Crystal	Space group	Case	Method	Remark	Result
amorphous In-Ga-Zn-O (In:Ga:Zn = 1:2:1)	-	O atom (neighbours Ga at 1.85 Å (which has 5 O), Ga at 1.87 Å (5 O), In at 2.11 Å (6 O)), quenched, defect-free, sample ID 7	LAK ΔSCF on r2SCAN geometries	not checked against measurements; a learned potential made the glass	O 1s core-level shift (CLS) from the mean O binding energy in the pristine film -0.58 eV
H-passivated Si(100)-2×1 surface made up of H–Si–Si–H dimers	-	band of the rock of CH3 bonded to N (mixed with the antisymmetric N-C stretch of CH3 bonded to N; the 3rd highest in wavenumber of 3 such; 2 modes per cell) at the reacting site after the step Si-H* + Mo(NtBu)2(NMe2)2 → Si-Mo(NtBu)2(NMe2)* + HNMe2, cell area 1.2 nm²	rev-vdW-DF2	the product may have lower forms	ω_harm (intensity-weighted mean) 1032 cm⁻¹
hafnium dioxide	#29	pair made of a F dopant on an O site and a N dopant on an O site, charge +1, spin 1/2, on the O site with 3 Hf at a mean 2.10 Å and the O site with 3 Hf at a mean 2.10 Å, about C1 symmetry, nucleus: Hf with 6 O at 2.03 to 2.28 Å and 1 N at 2.20 Å, 2.2 Å from the atom with the most spin	DD-PBE0 on HSE06 geometries	the electron may be partly the host's own; the isotropic part lacks core polarization	¹⁷⁷Hf Fermi contact hyperfine interaction -19.8 MHz; dipolar ¹⁷⁷Hf hyperfine coupling constant T (A∥ = a_iso + 2T) -0.43 MHz
single Sn adatom on bare CoSi2(111), ending in a Si-Co-Si trilayer	-	without surface reaction	r2SCAN+rVV10	this method missed its lab check	adsorption energy relative to the isolated gas-phase atom (positive = exothermic) 4.63 eV
a regular As-As bond with added O near the interface of Al2O3 on As-terminated GaAs(001)	-	1.0 Å into the GaAs from interface 1, the upper As-terminated (001) face of GaAs against Al2O3	HISS	one site in one model; a metastable level in HSE06; the passivant doesn't stay bonded at the defect; the defect moves or rebonds away from this site; includes a wider rearrangement of the stack; the same calculation in HSE06 missed its lab check	thermodynamic charge transition level ε(+2/+1) referenced to the GaAs valence band maximum 0.47 eV; thermodynamic charge transition level ε(0/-1) referenced to the GaAs valence band maximum 1.35 eV; thermodynamic charge transition level ε(-1/-2) referenced to the GaAs valence band maximum 0.35 eV
amorphous Ga-Zn-O with Ga:Zn = 1:1	-	O atom (bonded to 2 Ga and 1 Zn; 3.01 Å from the defect) at an O vacancy holding two H (charge +2; as one H on metal and a hydroxyl; the missing O was bonded to 2 Ga and 1 Zn; nearest metals Zn at 1.7 Å, Ga at 1.8 Å, Ga at 3.0 Å, Ga at 3.1 Å and Ga at 3.6 Å)	HSE06 on r2SCAN geometries	such values missed their lab check; a learned potential made the glass; includes a lasting rearrangement of the glass	nuclear quadrupole coupling constant C_Q of ¹⁷O 5.16 MHz
free film of α-PbO2-type (Pbcn) TiO2	-	μ_H2O − E_H2O(gas) = -1.5 eV at 0 K, bulk plus surface energy terms only	LDA on r2SCAN+rVV10 geometries	the same calculation in r2SCAN+rVV10 missed its lab check; probably wrong, as the bulk phases come out in the wrong order	thickness above which it is more stable than the rutile (P42/mnm) phase (at that phase's density) 2.0 nm
decomposition of SiH₂I₂* to SiH₂I* + I* over silicon-terminated NiSi₂(111) with preadsorbed chlorine (7.8 atoms/nm²)	-	surface cell area 1.15 nm²	optB88-vdW//rev-vdW-DF2	not checked against measurements; the surface itself rearranges; the layer rearranges into a higher form than its reference, and a lower one may exist	surface reaction energy ΔE, each adsorbate in its own cell 1.85 eV